Calculated properties

Compound  Case  Theory  Remark  Change in oxygen K-edge X-ray absorption onset energy from that of the same atom without the defect [eV]  Centre-of-gravity shift of the O K-edge absorption spectrum with respect to the same atom in the defect-free cell [eV]
amorphous-phase InGaZnO4  O atom (neighbours Ga at 1.86 Å (which has 5 O), Ga at 1.88 Å (4 O), In at 2.31 Å (4 O), In at 2.42 Å (6 O); 3.77 Å from the defect) at an O vacancy (charge 0; the missing O was bonded to 3 In and 1 Zn; nearest metals In at 1.7 Å, Zn at 1.7 Å, In at 2.3 Å, In at 2.6 Å and Ga at 3.6 Å)  LAK with a full core hole on r2SCAN geometries  such values missed their lab check; a learned potential made the glass  -0.05  -0.11